Simulation summary

When the reaction Rh(C2H4)2(acac)* → Rh(CH3C(O)CHC(CH2)O)(C2H4)2* + H* on Rh(211) precovered with 11.2 B per nm² (1.78 nm² cell, acac: acetylacetonate) is calculated with rev-vdW-DF2, the C-H separation at the saddle point for the dissociating bond is 1.48 angstrom, the magnitude of the TS imaginary frequency with the slab atoms held fixed is 945 1/cm, the net Bader charge of the adsorbate at the transition state is -0.29 e and the ZPE difference between transition state and initial state is -0.15 eV.